Simulation summary

Crystal; Space group; Case; Theory; Remark; Lowest plasmon energy ħω_p (highest-conductivity or averaged polarization) [eV]
TiTa3C4; Pm-3m; wavelength: 1240, thickness: 10; r²SCAN, for the best-conducting or the mean polarisation; above a zero of ε1 at 2.27 eV that is too damped to count; 23.75
Rh3Al4; R-3m; -; r²SCAN+D4, for the best-conducting or the mean polarisation; above a zero of ε1 at 3.23 eV that is too damped to count; 20.04
Ca2VO4; I4/mmm; -; r²SCAN, for the best-conducting or the mean polarisation; -; 1.32
Sc5Ge3; P63/mcm; -; r²SCAN, for the best-conducting or the mean polarisation; above a zero of ε1 at 0.39 eV that is too damped to count; 15.65
TiIr3Al2; P-3m1; -; r²SCAN, for the best-conducting or the mean polarisation; above a zero of ε1 at 0.61 eV that is too damped to count; 20.79
TaAu3; P4/mmm; -; r²SCAN, for the best-conducting or the mean polarisation; above a zero of ε1 at 2.72 eV that is too damped to count; 11.76
Y3NiSn2; Pnma; -; r²SCAN+rVV10, for the best-conducting or the mean polarisation; above a zero of ε1 at 0.48 eV that is too damped to count; 13.64
Sc5Bi4Te; I4/m; -; r²SCAN, for the best-conducting or the mean polarisation; above a zero of ε1 at 0.65 eV that is too damped to count; 15.57
La2SnO2; I4/mmm; -; r²SCAN+rVV10, for the best-conducting or the mean polarisation; -; 2.02
CaLa2Sb2; P4/mbm; -; r²SCAN+rVV10, for the best-conducting or the mean polarisation; above a zero of ε1 at 0.35 eV that is too damped to count; 13.12
Sc2AsTe; R-3m; -; r²SCAN, for the best-conducting or the mean polarisation; -; 1.13
KTa2Te4; C2/m; -; r²SCAN, for the best-conducting or the mean polarisation; above a zero of ε1 at 0.47 eV that is too damped to count; 16.33
Ba2Ag3In; Cm; -; r²SCAN, for the best-conducting or the mean polarisation; above a zero of ε1 at 0.61 eV that is too damped to count; 7.94
delta-AuSn; -; -; r²SCAN, for the best-conducting or the mean polarisation; -; 11.80
Hg3Bi4Sb2; P-1; -; r²SCAN+rVV10, for the best-conducting or the mean polarisation; -; 11.78
FeRh4Si2; R-3m; -; r²SCAN, for the best-conducting or the mean polarisation; above a zero of ε1 at 0.58 eV that is too damped to count; 20.61
La3Ni2Ga3; C2/m; -; r²SCAN, for the best-conducting or the mean polarisation; above a zero of ε1 at 0.37 eV that is too damped to count; 12.68
CoGa4Al; I4/mcm; -; r²SCAN, for the best-conducting or the mean polarisation; above a zero of ε1 at 0.57 eV that is too damped to count; 15.63
NiV11O18; P1; -; r²SCAN, for the best-conducting or the mean polarisation; above a zero of ε1 at 1.57 eV that is too damped to count; 11.44
Sc3AsTe2; C2/m; -; r²SCAN, for the best-conducting or the mean polarisation; above a zero of ε1 at 1.39 eV that is too damped to count; 17.19
Ir3Ge7-type Mo3Sb7; -; -; r²SCAN, for the best-conducting or the mean polarisation; above a zero of ε1 at 0.78 eV that is too damped to count; 19.82
Mg3Pd4Bi; Im-3m; -; r²SCAN, for the best-conducting or the mean polarisation; above a zero of ε1 at 7.15 eV that is too damped to count; 11.64
Sc4Bi3Se; Cmmm; -; r²SCAN, for the best-conducting or the mean polarisation; above a zero of ε1 at 0.70 eV that is too damped to count; 15.79
ZnAl5O8; F-43m; wavelength: 633, thickness: 10; PBEsol, for the best-conducting or the mean polarisation; -; 1.57